First-principles data

one Cl atom on freestanding graphene bearing a divacancy whose 4 pore-rim carbon atoms have been exchanged for N, at the transition state for passing through | r2SCAN+rVV10 | guest harmonic frequency ω (highest mode, sheet held rigid): 453 cm^-1 | 2nd highest harmonic normal-mode frequency of the guest with all host atoms fixed: 212 cm^-1 | harmonic frequency of the adsorbate's 3rd highest mode (substrate held fixed): 100 cm^-1